| crystal | symmetry | system | theory | remark | result | experiment |
|---|---|---|---|---|---|---|
| hexagonal AlGaIn₂O₆ | P-6m2, no. 187 | Si incorporated on the Al sublattice (Si_Al), substitution level 1/4 | GGA-PBEsol | - | unit-cell parameter a 3.304 angstrom; c-axis length 11.99 angstrom; avg. dopant–NN distance (5 neighbors) 1.774 angstrom; ΔV_atom/V_atom 0.685 % | - |
| hexagonal TiCsBr₃ | P6₃/mmc, no. 194 | - | optB88-vdW | doubtful | near-Fermi-level density of states (DOS, window half-width ≈ 0.4 eV) 0.592 states/eV per atom; spin polarization near EF 77.40 % | - |
| tetragonal HfCo₂Si₂ | I4/mmm, no. 139 | (100) facet, thickness t = 7.4 Å | r2SCAN meta-GGA | - | calculated bandgap energy 0.00 eV | - |
| rhombohedral Al₃InO₆ | R3, no. 146 | neutral In-site vacancy (V_In), simulation box of 40 atoms | WC | - | total magnetic moment per cell 3 Bohr magnetons; highest spin moment of any atom 0.526 Bohr magnetons | - |
| In6TeSSe4 | Cm | - | SevenNet-l3i5+D3(BJ) (machine-learned potential) | - | B0 26 GPa | - |
| Ni2GeSi | P21/m | - | SevenNet-0 (machine-learned potential) | - | softest optical mode frequency at q = 0 (negative if unstable) 90.40 cm^-1 | - |
| monoclinic NbTaK₂O₆ | Pm, no. 6 | neutral O-site vacancy (V_O) (site 5 of 5), relative to the pure elements, supercell of 30 atoms | GGA-PBEsol | doubtful | formation enthalpy 5.70 eV | - |
| thortveitite-type Cd2As2O7 | C2/m | N substituting for O (site 2 of 3), 1 in 21 | PW91 | - | total magnetic moment per cell 1 Bohr magnetons; highest spin moment of any atom 0.687 Bohr magnetons | - |
| YAl2 | Fd-3m | La substituting for Y, 1 in 8 | r2SCAN meta-GGA | - | substitution energy 0.38 eV | - |
| HfO2 | - | (100) film, about 10 Å thick, with S for the outermost O | HSE06@PBE | - | calculated minimum vertical band gap 2.688 eV | - |
| cubic AlAs | - | neutral Al self-interstitial (Alᵢ), simulation box of 32 atoms | GGA-PBEsol | - | calculated widest gap in the density of states around EF 0.283 eV; calculated energy separation between the highest filled and lowest empty states 0.000 eV | undoped AlAs (F-43m): band gap = 2.23 eV |
| tetragonal Ru₂GeSi | P4/mmm, no. 123 | (110) facet, thickness t = 6.3 Å | GGA-PBE | doubtful: it includes the strain energy of another functional's geometry | surface formation energy 1.43 J m-2 | - |
| zircon-type ThSiO₄ | - | (110) facet, thickness t = 12.6 Å | GGA-PBEsol | - | conduction band minimum below the vacuum level 2.78 eV | - |
| tetragonal FeLiAs | P4/nmm, no. 129 | (100) facet, thickness t = 7.6 Å | r2SCAN meta-GGA | doubtful: it includes the strain energy of another functional's geometry | surface formation energy 0.84 J m-2 | - |
| rhombohedral MoWS₄ | R3m, no. 160 | neutral Li in an interstitial position (Liᵢ), relative to the pure elements, supercell of 24 atoms | DFT-LDA | doubtful: it includes the strain energy of another functional's geometry | formation enthalpy -0.57 eV | - |
| AuCu3-type Bi₃La | - | - | GGA-PBEsol | - | formation energy -0.62 eV atom⁻¹ | - |